Simulation summary

Compound & System & Functional & Remark & Long-range migration barrier from the deepest site (charge +1) [eV] \\
\hline
interstitial H in amorphous InGaZnO4 of low density (4.75 g/cm³) & 168-atom sample no. 3 & r2SCAN & a learned potential made the glass; the activation energy is too high, to judge by measurements & 1.62 \\